We ran detailed balance with unit sticking on RPBE//rev-vdW-DF2 on CH₃N(CH₃)CH₂CH₂NCH₂ on the mixed cobalt/silicon-terminated CoSi₂ (110) surface (remark: the same calculation in rev-vdW-DF2 missed its lab check on binding energies) and found that its desorption rate constant at 200 °C, log10(k/s⁻¹) is 10.6, its desorption rate constant at 300 °C, log10(k/s⁻¹) is 12.3 and its desorption rate constant at 400 °C, log10(k/s⁻¹) is 13.4.
When the gas-phase dissociative ionization e⁻ + Co(CO)(NO)(NCMe) → Co(CO)(NO) + MeCN⁺ + 2 e⁻ (NCMe: acetonitrile) is calculated with CCSD(T)//ωB97X-D3(BJ) (remark: not checked against measurements; some of this molecule's thresholds have a large triples correction), the thermochemical reaction threshold ΔE(0 K) is 13.55 eV.
We ran r2SCAN with semicore states on an O atom (bonded to 3 Ga at 1.84 to 1.91 Å) (the 3rd highest in coupling of 3 such) in amorphous mixed oxide of indium, gallium and zinc in the atomic proportions 1:4:1 (undefected host, quenched structure no. 4) (remark: such values missed their lab check; a learned potential made the glass) and found that its nuclear quadrupole coupling constant C_Q of ¹⁷O is 3.96 MHz.
We ran r2SCAN on HSE06 geometries on the Ru_Ge defect in rutile GeO₂ (charge 0, spin 1, about D2h symmetry, nucleus: O with 3 Ge at 1.88 to 1.91 Å, 3.93 Å from the atom with the most spin, mean of 8 alike) and found that its e²qQ/h for ¹⁷O is 7.82 MHz and its N↑ − N↓ in the atom's Voronoi cell is 0.004 electrons.
We ran HSE06 on interstitial Cu near the interface of amorphous SiO2 on amorphous InGaZnO4 (0.2 Å into the amorphous InGaZnO4 from interface 2, bonded to 4 O at charge +3, bonded to 2 O at charge +1) (remark: one site in one model; one charge is only metastable; the glass itself may hold the carrier; not converged with the cell's size; includes rebonding) and found that its vertical charge transition level above the VBM of amorphous InGaZnO₄ (charge +3 → +2) is 0.88 eV, its energy gained by relaxing the defect in charge state +2 from the geometry of charge state +3 is 1.17 eV and its ΔQ between the relaxed geometries of charge states +3 and +2 is 7.5 amu^½ Å.
When the reaction TaH3Cp2(g) + 3 SiH2Cl2(g) → TaSi2(s) + SiCl2(g) + 5 C2H2(g) + 5/2 H2(g) + 4 HCl(g) is calculated with CCSD(T) with measured sublimation enthalpies and rev-vdW-DF2's formation energy of the solid, the change in enthalpy on reaction, ΔH, at 298 K is 13.04 eV.
We ran r2SCAN+rVV10 on the reaction O-H* + Ta(NMe2)5 → O-Ta(NMe2)4* + HNMe2 (first ligand exchange) on Si(100)-2×1 surface with one OH and one H per dimer and all OH groups aligned on one side of the row (periodic cell with a 1.18 nm² cross section) and found that its post-reaction bond distance R(Ta-O) of the newly formed bond is 1.96 Å.
We ran DD-PBE0 on HSE06 geometries on Ga on Al's site next to N on O's site in alpha-Al2O3 in R-3c (charge 0, spin 1/2, about C1 symmetry, nucleus: O with 4 Al at 1.87 to 2.02 Å, 2.66 Å from the atom with the most spin) and found that its ¹⁷O hyperfine coupling (Axx + Ayy + Azz)/3 is -16.4 MHz, its anisotropic ¹⁷O hyperfine coupling constant b (A∥ = a + 2b) is -7.06 MHz, its e²qQ/h for ¹⁷O is 2.41 MHz and its N↑ − N↓ in the atom's Voronoi cell is 0.040 electrons.
We ran ωB97X-D3(BJ) on the gas-phase oxidative addition RhCp + H2S → RhHCp(SH) and found that its charge on the rhodium centre in the product by Hirshfeld partitioning is 0.25 e.
When the polar Pca2₁ phase of HfO₂ with 12.5 cat.% Ti ((001) film with εxx = εyy = +2% in the film plane, one Hf₂₈Ti₄O₆₄ SQS supercell, homogeneous reversal, former spacer layers carrying the polarization afterwards and former polar layers acting as spacers) is calculated with r2SCAN+rVV10 (remark: not checked against measurements), the energy of the switched state relative to the initial state, with the dopant sites unchanged is -3.3 meV per formula unit and the Psp (half the switching charge along c) is 39.3 μC/cm2.
When Cl substituting for Sc at the metastable form of the coincidence interface of Al3Sc(111) with N-terminated wurtzite AlN(000-1) (one solute atom per 1.16 nm², matched at 4:13 surface cells, rotated by 13.9°, AlN strained by 3.2% and 3.2%) is calculated with RPBE (remark: the same calculation in r2SCAN missed its lab check; an idealized interface, with no sites tried inside the AlN; the clean interface may be only metastable; the conductor would break within itself first; the fracture surfaces are metastable), the Δ(2γ_int) per solute atom in the Rice-Wang model, solute on the Al₃Sc fracture surface (negative = embrittling) is -1.83 eV.
When Feᵢ migration in ZrB₂ in P6/mmm is calculated with optB86b-vdW on r2SCAN geometries (remark: not checked against measurements), the activation energy for migration within the (001) plane is 1.20 eV, the Em (3D) is 1.61 eV, the energy of the true interstitial relative to the lowest-energy configuration, in which it occupies a host site is 0.64 eV and the Em for the direct interstitial mechanism, solute never residing on a host site is 0.56 eV.
We ran rev-vdW-DF2 on the band of the bend of OH bonded to Hf and Si (mixed with the Si-O stretch of OH bonded to Si; bend of OH bonded to Si; 2 modes per cell) at the reacting site before the step Hf-O-H* + Hf(NMe2)4 → Hf-O-Hf(NMe2)3* + HNMe2 (earlier: HfCl4 binds at O-H and loses Cl as HCl, then H2O replaces the grafted group's Cl with OH, releasing HCl (three times)) on SiO₂(101) (α-cristobalite, 4.9 single silanols/nm²) (lateral cell size 1.6 nm²) (remark: not checked against measurements) and found that its infrared band strength per cell for out-of-plane polarisation is 15 km/mol.
We ran BEEF-vdW on rescaled rev-vdW-DF2 geometries on inward B transport at the tetragonal MoSi₂(110) surface terminated by both Mo and Si (1.9 B nm⁻², initial state: lowest-energy site ≤ 2.15 Å deep, final state: lowest-energy site 2.15–4.3 Å deep) (remark: not checked against measurements; metastable, as a structure with a displaced host atom lies lower; the saddle leads to a state with a displaced host atom) and found that its Ea (overall, without ZPE) is 1.91 eV.
We ran ωB97M-V/SMD//B3LYP-D4 on SiH(OH)₂-GeH₃ + NH₄⁺/F⁻ (aqueous Si–Ge cleavage, SiGe cluster model) (3 more waters included explicitly, 1 mol dm⁻³ etchant with its components already associated, proceeds associatively) (remark: this method missed its lab check; ωB97M-V's barriers for Ge and SiGe are far above those from measured etch rates) and found that its gas-phase electronic energy component of the Gibbs free energy of activation at 25 °C is -51.9 kJ/mol, its continuum solvation component of the Gibbs free energy barrier at 25 °C is 22.1 kJ/mol, its zero-point energy contribution to the Gibbs free energy of activation at 25 °C is 8.7 kJ/mol, its thermal enthalpy component of the free energy barrier at 25 °C is -0.3 kJ/mol and its activation entropy term −TΔS‡ at 25 °C is 52.9 kJ/mol.
When the (P_Si–Hᵢ) defect complex in HfSiO₄ in I4₁/amd (charge 0, atom: P with 1 H at 1.39 Å and 4 O at 1.61 to 1.67 Å, part of the defect) is calculated with r2SCAN ΔSCF (remark: such values missed their lab check, which had only other elements), the P 2p core-level shift with respect to P_Si in the +1 charge state is -1.47 eV, the initial-state term of ΔEB(P 2p) (reference: P on the Si site, defect charge +1) is -1.10 eV and the core-hole screening contribution to the P 2p binding-energy shift with respect to substitutional P_Si with charge +1 is -0.37 eV.
When m-phase Hf₀.₅Zr₀.₅O₂ (P21/c) containing gallium at 3.12% and phosphorus at 3.12% of all cations (stress-free, Hf₁₅Zr₁₅GaPO₆₄ SQS supercell, one configuration) is calculated with HSE06 on r2SCAN+rVV10 geometries (remark: not checked against measurements), the calculated Eg (counting any defect levels) is 5.38 eV.
We ran RPBE//r2SCAN+rVV10 on the reaction H2S(g) → S(surface) + H2(g) on initially bare NiSi(010), in the setting Pnma, whose b is the shortest axis, after adsorbing 14.2 S per nm² (1.13 nm² cell) (remark: not checked against measurements; a rebuilt layer, which a real surface needn't reach; the starting surface has a lower form) and found that its average reaction energy from zero to this coverage is -0.66 eV.
When the reaction Ge-Ge + HF → Ge-F + H-Ge of one molecule with one Ge-Ge bond in non-crystalline GeSe (at one representative 2.55 Å bond, attacked Ge coordinated to 2 Se and 2 Ge, leaving Ge coordinated to 3 Se and 1 Ge at 105°, 115° and 132° to that bond) is calculated with transition-state theory on r2SCAN+rVV10 (remark: not checked against measurements; a learned potential made the glass; may be several orders of magnitude too high; no tunnelling or back reaction), the log10 of the first-order rate constant in s⁻¹ at 25 °C for a molecule adjacent to the bond is -2.8 and the log10 of the number of reactions per bond per second at 25 °C when equilibrated with the gas at 1 bar is -14.6.
We ran harmonic transition-state theory on optB88-vdW//rev-vdW-DF2 on the reaction Al(hfac)I* → AlI* + hfac* on Al/Cu-terminated η2-CuAl(001) (axes b < c < a) (hfac: hexafluoroacetylacetonate) (remark: the same calculation in rev-vdW-DF2 missed its lab check on barriers; the barrier may be too low, as DFT didn't follow the whole path) and found that its base-10 logarithm of the forward reaction rate constant in s⁻¹ at 200 °C is -3.3, its base-10 logarithm of the forward reaction rate constant in s⁻¹ at 300 °C is -0.3, its base-10 logarithm of the forward reaction rate constant in s⁻¹ at 400 °C is 1.7 and its log10 of the reverse rate coefficient in s⁻¹ per surface site at 300 °C, for unit coverages of the reacting species is 5.9.
We ran r2SCAN on an additional S atom in a-Ta₄N₅ (in one cell, at the most stable site, with nearby atoms Ta 2.45, Ta 2.47, Ta 2.53, Ta 2.54, Ta 2.62, N 2.77 Å away, without zero-point energy) (remark: not checked against measurements; a most stable site has a host atom moved to another place, and a lower one may have been missed; a learned potential made the glass) and found that its energy change per atom on dissolving from triplet S₂ gas into the most stable site is -2.32 eV.
When the aqueous cleavage of the Si-O bond of Si(OSiH3)2(O⁻)-OSiH3 (a cluster model of SiO2 in an alkali) by HF with H3O⁺ (3 more waters included explicitly, 1 mol dm⁻³ etchant with its components already associated, proceeds associatively) is calculated with r2SCAN-D4/SMD//B3LYP-D4 (remark: this method missed its lab check; in ωB97M-V/SMD it lies below a neighboring minimum, so is no barrier from that side), the Gibbs free energy of the second transition state (H transfer) relative to the separated reactants at 25 °C is -49.1 kJ/mol and the free energy at 25 °C of the third activated complex (cleavage of the Si-O bond) with the separated reactants taken as zero is -39.8 kJ/mol.
We ran r2SCAN on P21/c ZrO₂ with N substituting on 3.12% of anion sites, charge-balanced by O vacancies at 1.56% site concentration (lattice-matched to the (111) plane of the polar phase at +2% biaxial strain, in its own lowest-energy orientation, Zr₃₂O₆₁N₂ supercell) (remark: not checked against measurements) and found that its total energy relative to the ferroelectric orthorhombic (Pca2_1) film is -16.5 meV per formula unit.
We ran r2SCAN on HSE06 geometries on the (Sn_Hf–Oᵢ) defect complex in monoclinic HfO₂ in P2₁/c (q = -1, S = 1/2, approximately C1 symmetry) (remark: this charge is never the stable one) and found that its net unpaired spin on all hafnium atoms combined is -0.04 electrons, its net unpaired spin on all oxygen atoms combined is 1.03 electrons and its net unpaired spin on all tin atoms combined is 0.00 electrons.
We ran HSE06 on the (Y_La–Zr_La) defect complex in hexagonal La₂O₃ (charge 0, spin 1/2, about Cs symmetry, nucleus: Y with 6 O at 2.25 to 2.41 Å, part of the defect, 3.95 Å from the atom with the most spin) (remark: this charge is never the stable one) and found that its N↑ − N↓ in the atom's Voronoi cell is 0.004 electrons, its s contribution to the site's PAW-sphere spin magnetisation is 0.001 electrons, its net p-electron spin within the atom's projector augmented-wave sphere is 0.002 electrons, its d-projected spin magnetization within the atom's PAW sphere is 0.004 electrons and its f-orbital spin population in the atom's PAW sphere is 0.001 electrons.
We ran r2SCAN on the Sc_Dy defect in Dy₂O₃ in Ia3̄ (lattice site of multiplicity 8 and Wyckoff letter a, bonded to 6 O, bond lengths averaging 2.28 Å) and found that its QTAIM charge of the Sc atom with the defect in the 0 charge state is 2.12 e.
We ran r2SCAN+rVV10 on In+Gd co-substituted rocksalt AlN (cation-site fractions: 8.33% In, 8.33% Gd) (stress-free, Al₄₀In₄Gd₄N₄₈ SQS supercell, one configuration) and found that its volume per cation site is 18.63 Å3.
When the reaction H2O(g) → OH* + H* (dissociative adsorption; OH goes to the Sn atom and H to the Ge atom) at the two atoms of one dimer (bare Ge and bare Sn) on otherwise H-saturated Ge(001)(2×1) (2.56 nm² slab cell) is calculated with r2SCAN+rVV10 (remark: this method missed its lab check on barriers), the Ea (relative to the adsorbed state) is 0.95 eV, the ETS − E(separated reactants) is 0.34 eV and the reverse activation barrier Ea(rev) is 1.39 eV.
When the (Al_Y–N_O) defect complex in cubic Y₂O₃ (charge +3, on the Y site with 6 O at 2.25 to 2.33 Å, atom: Y with 5 O at 2.15 to 2.31 Å and 1 N at 2.65 Å, 2.4 Å from the defect) is calculated with PBEsol ΔSCF on r2SCAN geometries (remark: such values missed their lab check, which had only other elements), the Y 3d BE shift referenced to the same crystallographic site in the pristine host is 0.92 eV and the ΔEB(Y 3d) relative to the perfect-crystal Y site average is 0.89 eV.
We ran PBEsol ΔSCF on r2SCAN+rVV10 geometries on a surface Ga atom (bonded to 3 O, and to Cl of the adsorbate; 0.1 Å below the adsorbate-free surface's top heavy atom; Ga-O 1.81 to 1.87 Å, Ga-adsorbate Cl 2.31 Å) beside reacted SiMe3Cl (split into C3H9Si (on O) and Cl (on Ga)) on bare β-Ga2O3(010) (coverage 0.73 per nm²) (remark: its lab check passed, but had no case like this; the surface is metastable, as it has a lower form; its calibration, in a metal, may not carry over; other products may be lower) and found that its Ga 2p3/2 binding energy (referenced to the vacuum level of the adsorbate-free surface, calibrated to one measured line) is 1123.76 eV.
We ran RPBE on a periodically ordered alloy containing 1 Mg_W per 16 W lattice sites in W in Im3̄m (uncharged W₁₅Mg ordered cell, symmetry Pm-3m) and found that its lattice constant a_avg expressed for the parent unit cell is 3.197 Å.
When wurtzite-type GaN with neodymium substituted on 33.3% of the cation sites (zero stress, one Ga₃₂Nd₁₆N₄₈ special quasirandom structure (SQS), single-domain) is calculated with PBEsol (remark: not checked against measurements), the elastic stiffness constant C11 is 192 GPa, the elastic stiffness constant C12 is 106 GPa, the elastic stiffness constant C13 is 107 GPa, the elastic stiffness constant C33 is 210 GPa and the elastic stiffness constant C44 is 45 GPa.